a-HfO₂ functionalized with OH at 6.7 groups/nm², F atom (bonded to Si, and to Hf of the surface) of intact adsorbed SiF2, adsorbed at a surface density of 0.84 × 10¹⁴ per cm²
functional: PBEsol ΔSCF on r²SCAN+rVV10 geometries
remark: its lab check passed, but had no case like this; one small patch, and a learned potential made the glass
F 1s binding energy (referenced to the vacuum level of the adsorbate-free surface, calibrated to one measured line): 690.32 eV

bare GaAs(110), F atom (bonded to Ga of the surface; one of 2 alike) of reacted SF6 (split into F3S (with no bond to the surface) and 3 × F (on Ga)), coverage 0.74 per nm²
functional: r²SCAN ΔSCF on r²SCAN+rVV10 geometries
remark: its lab check passed, but had no case like this; other products may be lower
F 1s binding energy (referenced to the vacuum level of the adsorbate-free surface, calibrated to one measured line): 689.46 eV

pristine (0001) facet of α-phase Al₂O₃, F atom (bonded to Ti, and to Al of the surface; one of 3 alike) of intact adsorbed TiF4, adsorbed at a surface density of 0.73 × 10¹⁴ per cm²
functional: r²SCAN ΔSCF on r²SCAN+rVV10 geometries
remark: its lab check passed, but had no case like this; partly dissociated, with a bond stretched by over 18%
F 1s binding energy (referenced to the vacuum level of the adsorbate-free surface, calibrated to one measured line): 691.18 eV

bare GaN(10-10), F atom (bonded to Si; one of 2 alike) of intact adsorbed SiF4, coverage 1.01 per nm²
functional: PBEsol ΔSCF on r²SCAN+rVV10 geometries
remark: its lab check passed, but had no case like this; partly dissociated, with a bond stretched by over 18%
F 1s binding energy (referenced to the vacuum level of the adsorbate-free surface, calibrated to one measured line): 691.45 eV

TiN(001)/m-ZrO₂(010)/TiN(001) stack with 5.5 extra O atoms per nm², added F atom (bonded to 1 Ti at 2.05 Å and 1 Zr at 2.21 Å with an angle of 154°; 2.1 Å into the monoclinic ZrO2(010) from the electrode's outer plane) at interstitial F (2.1 Å into the monoclinic ZrO2(010) from the electrode's outer plane) in a stack
functional: LAK ΔSCF on r²SCAN geometries
remark: atoms' shifts narrowly missed their lab check; one small model of the interface; includes a wider rearrangement of the stack; the oxide's binding energies are probably too high
Fermi-level-referenced F 1s binding energy (calibrated with one measured line): 684.41 eV

(0001) surface of AlN with three fluorine atoms for every four outermost aluminum atoms, surface F atom (bonded to Al, and to In of the adsorbate; 0.1 Å below the adsorbate-free surface's top heavy atom) beside intact adsorbed InMe3, adsorbed at a surface density of 1.00 × 10¹⁴ per cm²
functional: HSE06 ΔSCF on r²SCAN+rVV10 geometries
remark: its lab check passed, but had no case like this; the slab has an unscreened polarization field; partly dissociated, with a bond stretched by over 18%; the slab's own field lowers the top's lines by roughly 0.55 eV against the substrate's; at best metastable, as a reacted form is lower; a bond of the surface opens
F 1s binding energy (referenced to the vacuum level of the adsorbate-free surface, calibrated to one measured line): 692.15 eV

amorphous HfO2 on monolayer WSe2, added F atom (bonded to 1 Hf at 1.92 Å; 0.1 Å into the monolayer WSe2 from the interface) at a Se vacancy with added 2 F (charge -1; spin moment 1 μB; 1.3 Å into the monolayer WSe2 from the interface) in a stack
functional: PBEsol ΔSCF on HSE06+D3(BJ) geometries
remark: atoms' shifts narrowly missed their lab check; one small model of the interface; the mean of any spin-split line
F 1s binding energy referenced to the valence band maximum of monolayer WSe₂, single-line calibrated: 683.42 eV

clean Cu(111), F atom (bonded to Si; one of 3 alike) of intact adsorbed SiF3, adsorbed at a surface density of 1.14 × 10¹⁴ per cm²
functional: r²SCAN ΔSCF on r²SCAN+rVV10 geometries
remark: its lab check passed, but had no case like this
F 1s BE (vs. E_F, one-point calibration to experiment): 685.54 eV

TiN(111), with a full layer of O in the places of the next N, and H on one O in three, F atom (in CHF2; bonded to C; accepting an H bond from O; one of 2 alike) of reacted CF2 (turned into CHF2 (with H from the slab, on O)), coverage 1.08 per nm²
functional: PBEsol ΔSCF on r²SCAN+rVV10 geometries
remark: its lab check passed, but had no case like this; an idealized termination; other products may be lower; the hole is probably overscreened in this small cell
F 1s BE (vs. E_F, one-point calibration to experiment): 687.87 eV

TaN(001)/a-Al₂O₃/TaN(001) stack with 4.8 extra O atoms per nm², added F atom (bonded to 1 Al at 1.91 Å and 1 Ta at 2.21 Å with an angle of 173°; 2.1 Å into the amorphous Al2O3 from the electrode's outer plane) at F on O's site (2.1 Å into the amorphous Al2O3 from the electrode's outer plane) in a stack
functional: r²SCAN ΔSCF
remark: atoms' shifts narrowly missed their lab check; one small model of the interface; the stack has a lower, rebuilt form; the oxide's binding energies are probably too high
Fermi-level-referenced F 1s binding energy (calibrated with one measured line): 686.34 eV